DFT-PBEsol run on Mo₅W (space group No. 10), -0.5% uniaxial strain along [100] finished: longest center-to-vertex distance in the Mo coordination polyhedron = 2.723 Å, average transverse strain = 0.165 %
r2SCAN+D3(BJ) run on Mo₃NbS₇Se (space group No. 6), +3% biaxial strain in the (001) plane finished: longest center-to-vertex distance in the Mo coordination polyhedron = 2.556 Å, strain along the (001) plane normal = -0.939 %